First-principles data

Formula, Space group, Case, Method, Remark, net spin within the atom's Voronoi cell [electrons]
monoclinic HfO₂, P2₁/c, "nitrogen at an interstitial site adjacent to niobium at the hafnium position (Nᵢ–Nb_Hf), charge -1, spin 1/2, about C1 symmetry, nucleus: Nb with 7 O at 2.00 to 2.33 Å and 1 N at 2.10 Å, part of the defect and with the most spin", r2SCAN on HSE06 geometries, this charge is never the stable one, 0.773